DFT results

Within r²SCAN, Ca2O6OsTl3 [C2/m] is found to have a volume of 15.6 Å³/atom.
SrSeO4 [I41/amd] was studied in r²SCAN, where its field gradient Vzz (O) equals 17.4 ×10²¹ V/m², its field gradient's asymmetry (O) equals 0.00, its quadrupole coupling size (O) equals 10.7 MHz and its highest NQR line (O) equals 3.22 MHz.
Au5Mg [C2/m] was studied in r²SCAN, where its volume equals 17.4 Å³/atom.
Cs2MnNp2S6 [C2/m] was studied in r2SCAN+rVV10, where its electron effective mass equals 27.00 m_e.
InPdZn2 [Cmcm] was studied in r²SCAN, where its quadrupole coupling size (Zn) equals 9.00 MHz, its highest NQR line (Zn) equals 2.70 MHz, its field gradient Vzz (In) equals -15.8 ×10²¹ V/m², its field gradient's asymmetry (In) equals 0.32, its quadrupole coupling size (In) equals 295 MHz and its highest NQR line (In) equals 48.7 MHz.
Within r²SCAN, FeTiTe [F-43m] is found to have an electrons per atom (filled shells, Fe 3d) of 7.2, a band centre from the valence band top (filled shells, Fe 3d) of -1.02 eV, an electrons per atom (filled shells, Ti 3d) of 3.0, a band centre from the valence band top (filled shells, Ti 3d) of -1.47 eV, an electrons per atom (filled shells, Te 5s) of 1.6 and a band centre from the valence band top (filled shells, Te 5s) of -12.70 eV.
Within r²SCAN, Cr3GaTa2 [R-3m] is found to have a unscreened plasma energy of free electrons of 4.22 eV, a least unscreened plasma energy over polarisations of 4.15 eV, a lowest plasmon of 21.09 eV, a sunlight absorbed by an opaque piece of 38 %, a daylight through a 10 nm film of 14 % and a width of hyperbolic range of 0.00 eV.
UCl3F [C2/m] was studied in r2SCAN+rVV10, where its site moments (U) equals 1.66 μB.
La3NSe2 [C2/c] was studied in r2SCAN+rVV10, where its unscreened plasma energy of free electrons equals 3.94 eV, its least unscreened plasma energy over polarisations equals 2.59 eV, its lowest plasmon equals 1.76 eV, its width of clear window above plasmon equals 0.07 eV, its sunlight absorbed by an opaque piece equals 58 % and its daylight through a 10 nm film equals 80 %.
Within r²SCAN, ScRu [Imma] is found to have a field gradient Vzz (Sc) of -2.44 ×10²¹ V/m², a field gradient's asymmetry (Sc) of 0.28, a quadrupole coupling size (Sc) of 13.0 MHz, a highest NQR line (Sc) of 2.76 MHz, a field gradient Vzz (Ru) of 3.33 ×10²¹ V/m² and a field gradient's asymmetry (Ru) of 0.35.
Within r²SCAN, C3CrLa2Mo [Cm] is found to have a bulk modulus of 116 GPa.
Na3Cr2PaS6 [C2/m] was studied in r²SCAN, where its volume equals 20.1 Å³/atom.
Y3RhIn3Sn2 [P-62m] was studied in r²SCAN, where its elastic constant (C11) equals 132 GPa, its elastic constant (C12) equals 49.1 GPa, its elastic constant (C13) equals 50.0 GPa, its elastic constant (C33) equals 139 GPa and its elastic constant (C44) equals 62.5 GPa.
InO4Ta [Pnc2] was studied in r²SCAN, where its electron density of states mass equals 1.3 m_e, its effective density of conduction states at 300 K equals 3.9e+19 per cm³, its distance to the next conduction band equals 0.45 eV, its hole mass equals 2.2 m_e, its hole density of states mass equals 4.6 m_e and its effective density of valence states at 300 K equals 2.5e+20 per cm³.
FeHf2Ru [P4/mmm] was studied in r²SCAN, where its largest spin moment within a sphere equals 1.10 μB.
Within r²SCAN, P5Tl [Pmc21] is found to have a mean Bader charge (Tl) of 0.54 e and a mean Bader charge (P) of -0.11 e.
Cd2Cl8CsLa [P-1] was studied in r2SCAN+rVV10, where its mean Bader charge (Cs) equals 0.89 e, its mean Bader charge (La) equals 2.14 e, its mean Bader charge (Cd) equals 1.22 e and its mean Bader charge (Cl) equals -0.68 e.
CrFe3Ir12 [P4/mmm] was studied in r²SCAN, where its shear modulus equals 174 GPa, its Young's modulus equals 439 GPa, its Poisson ratio equals 0.26, its density equals 19 g/cm³, its hydrostatic bulk modulus equals 306 GPa and its universal anisotropy index equals 0.51.
BMnO3 [P-1] was studied in r2SCAN+U, where its Curie temperature equals 158 K, its mean field temperature equals 256 K, its Curie Weiss temperature equals 197 K, its magnon bandwidth equals 73 meV, its spin wave stiffness equals 55 meV Å² and its exchange stiffness equals 1.9 pJ/m.
Within r2SCAN+U+rVV10, Fe2GaCl8 [Cm] is found to have an electrons per atom (filled shells, Fe 3d) of 6.0, a band centre from the valence band top (filled shells, Fe 3d) of -5.00 eV, an electrons per atom (filled shells, Ga 4s) of 0.9, a band centre from the valence band top (filled shells, Ga 4s) of -8.56 eV, an electrons per atom (filled shells, Ga 4p) of 1.5 and an electrons per atom (filled shells, Cl 3p) of 5.4.
Within r²SCAN, AuRhZn2 [I4/mmm] is found to have a states at the Fermi level per eV per atom of its element (Rh 4d) of 0.33, a states at the Fermi level per eV per atom of its element (Au 5d) of 0.036 and a states at the Fermi level per eV per atom of its element (Zn 3d) of 0.008.
Within r2SCAN+U, Ba2CuMn2F14 [C2/c] is found to have an energy above hull of 58 meV/atom and a density of 4.37 g/cm³.
Within r²SCAN, Au3InMg4Sr2 [P-4m2] is found to have a field gradient Vzz (Sr) of 1.43 ×10²¹ V/m², a field gradient's asymmetry (Sr) of 0.46, a quadrupole coupling size (Sr) of 10.6 MHz, a highest NQR line (Sr) of 1.73 MHz, a field gradient Vzz (In) of -13.7 ×10²¹ V/m² and a field gradient's asymmetry (In) of 0.00.
Within r2SCAN+U, CeNa2O4Y [P2/m] is found to have a volume of 14.7 Å³/atom.
Within HSE, CoI4K2 [P21/m] is found to have a computed least direct gap of 3.43 eV and a computed band gap with spin-orbit coupling of 3.19 eV.
TmPtSb [F-43m] was studied in r²SCAN, where its electron density of states mass equals 0.045 m_e, its effective density of conduction states at 300 K equals 2.4e+17 per cm³, its distance to the next conduction band equals 1.29 eV, its hole mass equals 0.22 m_e, its hole density of states mass equals 0.75 m_e and its effective density of valence states at 300 K equals 1.6e+19 per cm³.
C12H16CuN2O8 [P-1] was studied in r2SCAN+rVV10, where its nearest neighbours (H–O) equals 0.97 Å, its nearest neighbours (H–C) equals 1.08 Å, its nearest neighbours (C–O) equals 1.26 Å, its nearest neighbours (N–C) equals 1.34 Å, its nearest neighbours (C–C) equals 1.38 Å and its nearest neighbours (N–Cu) equals 1.98 Å.
MgPdSc4Zn2 [R-3m] was studied in r²SCAN, where its resistivity times mean free path along worst axis equals 17.0 ×10⁻¹⁶ Ω m².
InLa2Pt3Si4 [P-4m2] was studied in r²SCAN, where its permittivity at 633 nm (ε1) equals 4.1 and its permittivity at 633 nm (ε2) equals 15.
Within r2SCAN+rVV10, Cs3Cu3As2 [R-3m] is found to have an electron density of states mass of 1.2 m_e, an effective density of conduction states at 300 K of 3.3e+19 per cm³, a distance to the next conduction band of 0.00 eV, a hole mass of 1.3 m_e, a hole density of states mass of 3.2 m_e and an effective density of valence states at 300 K of 1.5e+20 per cm³.
Within r2SCAN+rVV10, K2Cu2NpSe4 [C2/m] is found to have a nearest neighbours (Cu–Se) of 2.44 Å, a nearest neighbours (Np–Se) of 2.82 Å and a nearest neighbours (K–Se) of 3.27 Å.
Within r2SCAN+rVV10, NiSe3Ta [P21/m] is found to have a states at Fermi level with spin-orbit coupling of 0.41 per eV per atom.